formula & space group & case & theory & remark & result \\
\hline
one Cu atom on free-standing pristine monolayer 1T-HfSe2 & - & where it lands, in a periodic sheet of 48 atoms & HSE06+rVV10 on r2SCAN+rVV10 geometries & the spin state depends on the k-mesh & E$_{HOMO}$ − E$_{vac}$ (atom side) -5.08 eV; absolute LUMO level on the vacuum scale, atom side -4.77 eV \\
cubic SrBi$_3$ & Pm$\bar{3}$m & r²SCAN geometry & r2SCAN + SOC & without dispersion, so weakly bound layers or chains may lie too far apart & specific Sharvin conductance, (001) plane 0.455 ×10¹⁵ S/m²; specific Sharvin conductance, (110) plane 0.457 ×10¹⁵ S/m²; specific Sharvin conductance, (111) plane 0.468 ×10¹⁵ S/m² \\
non-crystalline InGaZnO$_4$ carrying 6.9 OH per nm² of surface & - & surface Ga atom (bonded to 3 O, and to O of the adsorbate; 1.3 Å below the adsorbate-free surface's top heavy atom) beside intact adsorbed hexafluoroacetylacetone (enol), θ = 0.86 nm⁻² & PBEsol ΔSCF on r2SCAN+rVV10 geometries & its lab check passed, but had no case like this; one small patch, and a learned potential made the glass; the surface is metastable, as it has a lower form; at best metastable, as a reacted form is lower; a bond of the surface opens & ΔE$_B$(Ga 2p3/2) relative to the substrate line 0.83 eV \\
gas-phase reaction Nb(NtBu)(NEt2)3 + NH3 → Nb(NtBu)(NH2)(NEt2)2 + HNEt2 & - & - & PBE0-D3(BJ) & not checked against measurements; the barrier from the reactants' complex may be much higher & apparent enthalpy barrier of the single step at 298 K, relative to infinitely separated reactants 28.0 kJ/mol; ΔS^‡ of the elementary step at 298 K and 1 bar, vs. separated reactants -178 J/(mol K) \\
cubic Ge & Fd$\bar{3}$m & Au occupying an interstitial site at a (111) extrinsic fault, defect charge +1, most favorable bulk site taken as zero & PBEsol on rescaled r2SCAN geometries (VASP) & not checked against measurements; the reference site may not be converged & site energy ΔE for 6-fold Ge coordination, 1.7 Å from the central plane of the planar defect -0.114 eV \\
the aqueous cleavage of the Ge-Ge bond of GeH2(GeH3)-GeH3 (a cluster model of germanium) by F⁻ & - & 3 further explicit waters, etchant at 1 mol/L, direct path with no adduct & PBE0-D3(BJ)/SMD//B3LYP-D4 & this method missed its lab check & free energy of the pre-reaction complex with respect to the isolated reactants at 25 °C 34.4 kJ/mol; intermediate free energy referenced to the free reactants (bond broken, entering group bonded to the centre, 25 °C) 140.6 kJ/mol; Gibbs free energy ΔG at 25 °C of the second transition state, in which the Ge–O bond forms and hydrogen is transferred, referenced to infinitely separated reactants 162.3 kJ/mol; G$_{rel}$ of the product complex (25 °C, reference: infinitely separated reactants) 84.5 kJ/mol \\
wurtzite ZnO & - & Zn-site Y, direction-averaged, defect charge +1, carrier-phonon scattering not included & r2SCAN + T-matrix and Boltzmann transport & this method missed its lab check on dopants that give free carriers; the defect's scattering is probably a little low & lattice thermal conductivity (LTC) with 1 × 10^17 defects/cm^3 at T = 300 K 48.0 W/m·K; lattice thermal conductivity (LTC) with 1 × 10^18 defects/cm^3 at T = 300 K 47.4 W/m·K; phonon thermal conductivity at 300 K and a defect density of 1 × 10¹⁹ cm⁻³ 43.6 W/m·K; lattice thermal conductivity at 300 K for a defect concentration of 1 × 10²⁰ cm⁻³ 30.8 W/m·K; κ$_{lat}$(300 K) at a defect concentration of 1×10²¹ cm⁻³ 13.4 W/m·K \\
cyclo[C(CCH$_3$)CCHCHCH]* -> cyclo[C(CCH$_2$)CCHCHCH]* + H* on Si-terminated NiSi$_2$(111) & - & - & rev-vdW-DF2 & not checked against measurements & ΔE$_{rxn}$ (species adsorbed separately) 0.50 eV \\
orthorhombic Al$_6$Re & Cmcm & jump of one matrix aluminum atom into an adjacent vacant aluminum site, 2.66 Å hop from the Al 8e site to a symmetry-equivalent site, Δr = (0.35, 0, 0) in fractional coordinates & RPBE + a wind-force scattering model & the same calculation in r2SCAN missed its lab check; its sign is often wrong in transition metals & wind effective charge–resistivity product K for current along the hop direction (negative if the atom is pushed with the electrons) 57 μΩ-cm \\
surface reaction SiH$_4$* → SiH$_3$* + H* on the Si-terminated PtSi(011) surface (axes b < a < c) & - & - & rev-vdW-DF2 & not checked against measurements & ΔE$_{rxn}$ (species adsorbed separately) -1.32 eV \\
bare TiN(100) & - & 3-hexyne adsorbed, 1.16 nm² cell, gas at 10 Pa & transition-state theory on r2SCAN+rVV10 & not checked against measurements & common logarithm of the fraction of sites occupied by the intact molecule at equilibrium at 250 °C, disregarding reactions -3.0 \\
K adsorbed on free-standing single-layer 2H-MoTe$_2$ & - & - & dielectric-dependent range-separated hybrid r2SCAN & a charge is only barely stable & stable charge state at midgap Fermi level 1 e; highest accessible stable charge state q 1 e; most negative thermodynamically stable charge -1 e \\
Au atom inserted into amorphous Ta$_{50}$Si$_{20}$N$_{30}$ & - & largest interstitial voids as initial sites, relaxed, arithmetic mean over sites & r²SCAN & not checked against measurements; a learned potential made the glass; the glass settled further at some sites & insertion energy relative to bulk Au 0.59 eV \\
tBuNH2 adsorbed on hydroxylated anatase TiO2(001), with 4.7 terminal OH per nm² & - & coverage 0.78 per nm², reacted: C4H12N (with H from the surface, unbound) & HSE06-D3//r2SCAN+rVV10 & not checked against measurements; the real surface's reconstruction is left out; other products may be lower & energy change on reactive adsorption of the gas-phase molecule (negative if exothermic) -1.41 eV \\
crystalline GaAs (F-43m) containing 6.25 Be_Ga impurities per hundred Ga sites (1.4×10²¹ cm⁻³) & - & without spin-orbit coupling, periodic arrangement of neutral dopant atoms, undoped bulk r2SCAN cell dimensions & HSE06 on r2SCAN geometries & not checked against measurements & number of free holes contributed by each dopant atom 1; calculated bandgap of the undoped material 1.300 eV \\
the aqueous cleavage of the Si-N bond of Si(NH2)2F-NHSiH3 (a cluster model of silicon nitride) by water & - & 6 further explicit waters, in pure water, associative path & LC-ωPBE-D3(BJ)/SMD//B3LYP-D4 & this method missed its lab check & free energy of the pre-reaction complex with respect to the isolated reactants at 25 °C 13.2 kJ/mol; activation free energy from the separated reactants to the first transition state (Si–O bond formation) at 25 °C 44.0 kJ/mol; Gibbs free energy of the first intermediate (adduct) relative to the separated reactants at 25 °C 33.0 kJ/mol; ΔG of the second intermediate vs. separated reactants (adduct, 25 °C) 51.8 kJ/mol; Gibbs energy of the third reaction intermediate (adduct) minus the summed Gibbs energies of the individual reactants at 25 °C -35.5 kJ/mol; ΔG(TS4) vs. separated reactants (H transfer, 25 °C) 20.4 kJ/mol \\
clean (111) surface of copper & - & reaction HfCp(NMe2)3 → Hf(C5H5)(NMe2)2* + NMe2* (HfCp(NMe2)3 = (cyclopentadienyl)tris(dimethylamido)hafnium) at a full inhibitor layer of methanethiol (bound by MeSH → CH3S* + ½ H2; 6.1 per nm²), less one molecule per cell,, A = 1.48 nm² per cell & r2SCAN+rVV10 & not checked against measurements; an unconfirmed saddle; the inhibitors move aside, over an unknown barrier & ΔE‡ relative to the separated reactants 0.81 eV; barrier height measured from the adsorbed state 1.70 eV; increase in TS energy caused by the inhibitor, relative to the uninhibited surface, each at its best site 1.58 eV \\
the gas-phase ion-pair formation e⁻ + SnMe2(OH) → SnMe2⁺ + OH⁻ + e⁻ & - & - & PBE0-D3(BJ)//ωB97X-D3(BJ) & not checked against measurements & thermochemical reaction threshold ΔE(0 K) 8.79 eV \\
reaction Ru(CH$_2$CHCHCH$_2$)* + O* → Ru(CH$_2$CHCHCH)* + OH* on the Ru(0001) surface & - & - & rev-vdW-DF2 & this method missed its lab check & ΔE‡ from the separately adsorbed reactants 1.51 eV \\
amorphous oxide with a metal composition of In:Ga:Zn = 5:1:3 & - & In atom (bonded to 5 O; to 6 O without the defect; 2.63 Å from the defect) at an O vacancy (charge +2; the missing O was bonded to 3 In; nearest metals In at 2.3 Å, In at 2.6 Å, In at 2.6 Å, Zn at 2.9 Å and In at 2.9 Å) & HSE06 on r2SCAN geometries & such values missed their lab check, which had only other elements; a learned potential made the glass & indium-115 quadrupolar coupling C_Q 82 MHz \\
Ni(PF$_3$)$_3$ on the Al/Ni-terminated (110) surface of NiAl & - & - & rev-vdW-DF2 & - & d(Ni_ads–Al_surf), shortest 2.56 Å; minimum Ni-Ni bond length between adsorbate and surface 2.67 Å; intra-adsorbate Ni–P bond length 2.11 Å; max. F-P bond length (adsorbate) 1.59 Å \\
alpha-quartz SiO$_2$ & P3$_2$21 & Au interstitial defect, N↑ − N↓ equivalent to 1 μB at q = +2 and 0 μB at q = +1 & r²SCAN & one charge would lose its carrier to a band & mass-weighted displacement ΔQ between charge states +2 and +1 2.82 amu^½ Å; largest single-atom relaxation between charge states +2 and +1 0.28 Å \\
Fe_Ga + H near the interface of amorphous Al$_2$O$_3$ on amorphous InGaZnO$_4$ & - & within non-crystalline InGaZnO$_4$, 2.3 Å from interface no. 1 & HSE06 & one site in one model; this method missed its lab check & isotropic Fe-57 hyperfine coupling constant of the atom with the largest spin density, charge state +2 -19.8 MHz \\
fcc Cu/MnP-type NiSi interface with (111)/(010) orientation & - & stacking from bottom to top, 16:3 coincidence cell, strain ≤ 2.4%, close-packed rows rotated by 9° from one crystal to the next & r²SCAN & an idealized interface & areal Bader charge density of the bottom Cu -0.5 e/nm²; net areal Bader charge of the upper NiSi layer 0.5 e/nm² \\